Simulation summary

According to HSE06, RuTiO3 (P2_1/m, no. 11) has a shortest distance between two atoms of 1.915 Å. According to OFR2, CsCl-type AlPd has a density of states within about 0.4 eV of the Fermi level of 0.322 states/eV per atom. At the GAM level, a neutral O vacancy (site 5 of 7) in Mg2Nb2O7 (P-1) (44-atom cell, from the pure elements) (remark: doubtful: it includes the strain energy of another functional's geometry) shows a formation energy of 5.2 eV. According to HSE12+SOC, a sheet of HgPF6Br (P1) (2 layers) (remark: doubtful) has an ionization energy of 11.3 eV. According to r2SCAN+SOC, the (101) surface of MoPt3Cu2 (P4/mmm) (8.0 Å film) has a density of states within about 0.2 eV of the Fermi level of 0.728 states/eV per atom. According to r2SCAN+D3(BJ), germanium incorporated on the arsenic sublattice (next to 3 Pd and 6 Y) in PdYAs (P31m, no. 157) (1 in 9) (remark: doubtful) has a substitution energy of 0.9 eV. According to PBEsol, MoTa3 (C2/m, no. 12) has a volume of 17 Å³ per atom. At the r²SCAN level, Ta substituting for Nb (site 1 of 3) in Nb3WSi2C6 (P3m1) (1 in 9) shows a substitution energy of -0.2 eV. At the r²SCAN level, the (110) NbTiHfSi6 surface (Imm2, no. 44) (6.9 Å film) shows a density of states within about 0.2 eV of the Fermi level of 0.466 states/eV per atom. At the PBEsol level, the (10-10) surface of ScPd2Sn (P63/mmc) (7.7 Å film) shows a work function of 4.0 eV. According to MACE-MPA-0 (machine-learned potential), Ga3Co2La3 (C2/m, no. 12) (remark: without LO-TO splitting) has a highest zone-center phonon of 228 cm⁻¹. At the HSE06 level, Cu substituting for Ti in α-Ti (P63/mmc) (1 in 36) shows a substitution energy of 0.4 eV. At the r²SCAN level, the (110) Ru4VZr5 surface (P4/mmm, no. 123) (6.8 Å film) shows a density of states within about 0.2 eV of the Fermi level of 0.779 states/eV per atom, a spin polarisation near the Fermi level of -2.81 % and a largest spin moment on one atom of 2.747 μB. According to PET-MAD-S 1.6+D3(BJ) (machine-learned potential), Y6C3BrCl5 (Cm) has a formation energy of -1.9 eV per atom. At the LDA level, a neutral hydrogen interstitial defect in CoNaK2N6O12 (Fm-3, no. 202) (44-atom cell) shows a net spin moment of the cell of 1 μB and a largest spin moment on one atom of 0.421 μB. At the rev-vdW-DF2 level, a neutral sulfur vacancy defect (next to 1 Pt and 2 Sn) in a sheet of PtSnTaS6 (27-atom cell) shows a density of states within about 0.4 eV of the Fermi level of 0.255 states/eV per atom. At the HSE06 level, the (001) AgY2Se surface (Cmcm, no. 63) (8.3 Å film) shows a density of states within about 0.2 eV of the Fermi level of 0.537 states/eV per atom. According to WC, the (101) GaAuSe2 surface (I-42m, no. 121) (10.3 Å film) has an ionization energy of 5.8 eV. According to r²SCAN, the (100) AlAu2Ti5 surface (I4/mmm, no. 139) (10.0 Å film) has a mean distance to the nearest neighbour of 2.769 Å, a distance between the film's outermost nuclei of 8.014 Å and a shortest distance between two atoms of 2.695 Å. According to HSE06+D3(BJ), a free-standing 2D crystal of VHf3Te8 (R-3m, no. 166) (2 layers) (remark: doubtful) has a magnetic moment of 0.1 μB per atom. According to PBEsol+DMFT, Mn2AuS4 (Fd-3m) has a largest lasting moment of a d shell in the paramagnet of 2.644 μB and a largest instantaneous moment of a d shell of 2.988 μB. According to r²SCAN, the (100) surface of FePd3Cu (Cmcm) (3.9 Å film) has a work function of 4.8 eV. According to PBEsol+D3(BJ), Ga3InSe4 (P2/m, no. 10) has an electron effective mass of 0.11 electron masses. At the PBEsol level, BaRhPtIn2 (P4/nmm) shows an elastic constant C33 of 121.5 GPa, an elastic constant C44 of 13.11 GPa, a Poisson's ratio (Hill average) of 0.402, a longitudinal speed of sound in a polycrystal of 3.411 km/s, a transverse speed of sound in a polycrystal of 1.383 km/s and an elastic Debye temperature of 163.1 K.